DFT results

With r²SCAN, we obtain for Hg3(SeO4)(TeO3)2 (P21) a clamped-ion dielectric permittivity ε(∞) of 4.64.
Calculations on ZrIBr (Pnma) with r²SCAN yield an electron effective mass of 1.06 m_e.
Calculations on Li3Pd2H (P-3m1) with isotropic Eliashberg theory in r2SCAN yield a Tc (iso. Eliashberg, r2SCAN) of 0.0 K.
Calculations on calcium subnitride (Ca2N) (R-3m) with r2SCAN+rVV10 yield a net spin moment of 0.00 μB/atom.